compound; case; theory; remark; ε_vert(-1 → -2) − E_VBM of 4H-SiC [eV]; relaxation energy after the vertical transition from charge -1 to -2 [eV]; ε_vert(-2 → -1) − E_VBM of 4H-SiC [eV]; relaxation energy after the vertical transition from charge -2 to -1 [eV]; mass-weighted structural difference between the equilibrium geometries in charge states -1 and -2 [amu^½ Å]
Si vacancy near the interface of a SiO2 layer on 4H-SiC(1-100); 4H-SiC region, 5.5 Å from interface no. 1, 4 C in the site's first coordination shell; HSE06; "one site in one model; this method missed its lab check"; 2.88; 0.37; 2.15; 0.36; 1.0